DFT results

MACE-MPA-0 (machine-learned potential) gives FeCo3B2 in Fmm2 (remark: doubtful: the cell and its end members may not have kept one structure) an energy relative to the composition-weighted average of Fe2B and Co2B in their I4/mcm forms of -7.495 meV/atom.